Computed values

NiSn<sub>3</sub>Pb (C222<sub>1</sub>, orthorhombic); DFT (PBEsol); D(E) averaged from about 0.4 eV below to about 0.4 eV above E<sub>F</sub>: 0.500 states/eV per atom; maximum zone-centre vibrational frequency of the computational cell: 191.0 1/cm
Re<sub>4</sub>S<sub>5</sub>Se<sub>3</sub> (P3m1, trigonal); rVV10; D(E) averaged from about 0.4 eV below to about 0.4 eV above E<sub>F</sub>: 0.951 states/eV per atom
CaLaAlGaSi<sub>2</sub> (C2/m, monoclinic); r2SCAN meta-GGA; D(E) averaged from about 0.4 eV below to about 0.4 eV above E<sub>F</sub>: 0.398 states/eV per atom; maximum zone-centre vibrational frequency of the computational cell: 455.2 1/cm; formation energy referenced to the P-3m1 phases of CaLaAl<sub>2</sub>Si<sub>2</sub> and CaLaGa<sub>2</sub>Si<sub>2</sub>: 1.256 meV/atom
Mg2La4TlGaN2 (I4/mmm); r2SCAN meta-GGA; D(E) averaged from about 0.4 eV below to about 0.4 eV above E<sub>F</sub>: 0.387 states/eV per atom; maximum zone-centre vibrational frequency of the computational cell: 388.0 1/cm